DFT results

| Compound | Space group | Method | Result |
|---|---|---|---|
| V4FeRu3 | Pmmm | r²SCAN | Im ε$_{inter}$ at ħω = 0.5 eV 63; Im ε$_{inter}$ at ħω = 0.75 eV 58; Im ε$_{inter}$ at ħω = 1 eV 43; Im ε$_{inter}$ at ħω = 1.25 eV 36; Im ε$_{inter}$ at ħω = 1.5 eV 32; Im ε$_{inter}$ at ħω = 2 eV 29 |
| BaCaMg | P4/nmm, No. 129 | r²SCAN | Im ε$_{inter}$ at ħω = 3 eV 2.6; Im ε$_{inter}$ at ħω = 5 eV 2.3 |
| SrRuCuGe$_2$ | I$\bar{4}$m2, No. 119 | r²SCAN | Im ε$_{inter}$ at ħω = 3 eV 11; Im ε$_{inter}$ at ħω = 5 eV 6.6 |
| Sr2CaSn9 | P4/mmm | r²SCAN | Im ε$_{inter}$ at ħω = 3 eV 5.7; Im ε$_{inter}$ at ħω = 5 eV 4.8 |
| Pt$_2$TiAl | I4/mmm, No. 139 | r²SCAN | Im ε$_{inter}$ at ħω = 3 eV 18; Im ε$_{inter}$ at ħω = 5 eV 11 |
| Mo2N | Pmmn | r²SCAN | Im ε$_{inter}$ at ħω = 3 eV 25; Im ε$_{inter}$ at ħω = 5 eV 15 |
| La$_3$Hg$_2$ | I4/mmm, No. 139 | r²SCAN | Im ε$_{inter}$ at ħω = 0.5 eV 60; Im ε$_{inter}$ at ħω = 0.75 eV 53; Im ε$_{inter}$ at ħω = 1 eV 39; Im ε$_{inter}$ at ħω = 1.25 eV 29; Im ε$_{inter}$ at ħω = 1.5 eV 26; Im ε$_{inter}$ at ħω = 2 eV 23 |
| Mg$_5$Sn$_6$ | C2/m, No. 12 | r²SCAN | Im ε$_{inter}$ at ħω = 3 eV 17; Im ε$_{inter}$ at ħω = 5 eV 3.6 |